Calculated properties

Q: What does SOGGA11 give for Hg on the In site (HgIn) in tetragonal LaPd6In (space group P4/mmm) (on 1 of 4 sublattice sites)?
A: The calculated gap between filled and empty levels is 0.000 eV.

Q: What does r²SCAN give for Ta4GaAlC2 (space group P-6m2)?
A: The lattice constant a is 3.089 Å and the lattice constant c is 13.77 Å.